First-principles data

compound; symmetry; system; theory; remark; result
BC8 C; -; substitutional aluminum dopant, 1 out of 32; PBEsol; -; "net spin moment of the cell 0.967 μB; largest spin moment on one atom 0.257 μB"
atokite (Pd3Sn); -; neutral tin monovacancy, 32-site supercell, μ_Sn at the Sn-rich limit; PBE; -; formation energy 3.42 eV
Ta4NbC5 (100); C2/m, monoclinic; 18.3 Å thin film; r2SCAN; -; work function 4.19 eV
Cd2SSe; P-4m2, tetragonal; at a (001) biaxial strain of +3%; HSE06@PBE; -; "calculated widest gap near the Fermi level 1.512 eV; calculated gap between filled and empty levels 1.512 eV"
Sr3P4 (010); Fdd2, orthorhombic; 8.6 Å thin film; PET-MAD-S 1.6+D3(BJ) (machine-learned potential); -; surface energy 0.73 J/m²
In4Al3P5As2; Cm, monoclinic; neutral phosphorus on the arsenic site (next to 1 Al and 3 In), 42-atom supercell, elemental reference states; PBEsol; -; formation energy -0.21 eV
Cs2O (11-20); R-3m, rhombohedral; 12.8 Å thin film; PBE; -; "mean distance to the nearest neighbour 2.715 Å; distance between the film's outermost nuclei 10.99 Å; shortest distance between two atoms 2.589 Å"
SnSi3; R3m, rhombohedral; neutral tin monovacancy, 28-site supercell, μ_Si at the Si-rich limit; r2SCAN; -; formation energy 3.53 eV
hexagonal close-packed Pb (0001); -; 8.7 Å thin film; PBEsol; -; "mean distance to the nearest neighbour 3.441 Å; distance between the film's outermost nuclei 5.770 Å; shortest distance between two atoms 3.441 Å"
Co3Pd2; I4/mmm, tetragonal; -; MACE-MPA-0 (machine-learned potential); -; "shear modulus (Hill average) 84.58 GPa; Young's modulus (Hill average) 218.2 GPa; elastic constant C11 303.5 GPa; elastic constant C12 66.23 GPa; elastic constant C13 144.2 GPa; elastic constant C33 242.8 GPa"
InGaNAs; R3m, rhombohedral; -; PBEsol; doubtful; mean Fermi velocity 4.571 10⁵ m/s
CuSnAs2; I-42d, tetragonal; -; PBE; -; calculated band gap 0.00 eV
LuBa2Cu3O6; P4/mmm, tetragonal; neutral oxygen monovacancy (5-fold site), simulation box of 48 atoms; PBEsol; -; density of states within about 0.4 eV of the Fermi level 0.234 states/eV per atom
CaCoSi2O6 pyroxene; -; -; PBEsol; -; calculated band gap 0.00 eV
Li6Sb2Se3S3; P1, triclinic; -; PET-OMat-S (machine-learned potential); -; "shear modulus (Hill average) 17.13 GPa; Young's modulus (Hill average) 40.17 GPa; highest zone-centre vibration of the computed cell 354.8 cm⁻¹; energy of mixing from Li3SbS3 and Li3SbSe3 in the R-3 structure 4.261 meV/atom; Poisson's ratio (Hill average) 0.172; longitudinal speed of sound in a polycrystal 3.614 km/s"
ZrTiTe4; -; free-standing 2D crystal; r2SCAN+SOC; -; calculated band gap 0.00 eV
PtNiCuAl3; I4/mmm; -; PBE; -; density of states within about 0.4 eV of the Fermi level 0.272 states/eV per atom
Heusler VMn2Al (110); Fm-3m, cubic; 4.1 Å thin film; PBEsol; doubtful; "mean distance to the nearest neighbour 2.351 Å; distance between the film's outermost nuclei 2.709 Å; shortest distance between two atoms 2.297 Å"
InAlN2 (11-20); R-3m, rhombohedral; 9.2 Å thin film; optB88-vdW; doubtful: it includes the strain energy of another functional's geometry; surface energy 1.89 J/m²
Mg3Cd3Zn6Se11S; P31m; -; PET-MAD-S 1.6 (machine-learned potential); -; bulk modulus 53 GPa
FeGa; Pm-3m; (110) surface, 6.1 Å film; PBEsol; -; net magnetic moment 0.93 μB per atom
Cs2IBr; P4/mmm, tetragonal; -; PBEsol; -; elastic Debye temperature 102.3 K
HfZrC2 (10-10); R-3m, rhombohedral; 4.7 Å thin film; PBEsol; -; density of states within about 0.2 eV of the Fermi level 0.828 states/eV per atom
Co2ZrSi2; I4/mmm; neutral Zr-on-Co antisite, 25-atom cell; PBEsol; -; "mean outward shift of the defect site's first shell of neighbours 0.243 Å; largest shift of a host atom 0.246 Å"